Simulation summary

- W₂SnP (space group P4mm): LDA V/N 16.1 Å³ per atom
- Ti₃Au₂In (space group P4/mmm): PBEsol V/N 17.0 Å³ per atom
- SrPdF₆ (space group Fm3̄m), +1% biaxial strain in the (001) plane: LDA V/N 19.2 Å³ per atom
- Cu₂PbTe₃ (space group Imm2): r2SCAN+SOC V/N 29.8 Å³ per atom